Simulation summary

With transition-state theory on r2SCAN+rVV10, we obtain for the reaction [C2H3O2]* + Hf(NO3)4 → NO3* + [C2H3O2]Hf(NO3)3* at a full inhibitor layer of acetic acid (bound by AcOH + OH* → C2H3O2* + H2O; 6.7 per nm²), less one molecule per cell, on amorphous HfO$_{2}$ surface with an OH density of 6.7 nm⁻² (1.19 nm² slab cell, gas phase at 10 Pa) (remark: not checked against measurements; from a constrained structure, not a true saddle; one patch of a glass that a learned potential made; with estimated vibrations) a base-10 logarithm of the Arrhenius A factor for reaction from the adsorbed precursor state in s⁻¹ at 250 °C of 13.1 and a log10 of the rate constant from the adsorbed state in s⁻¹ at 250 °C of -3.0.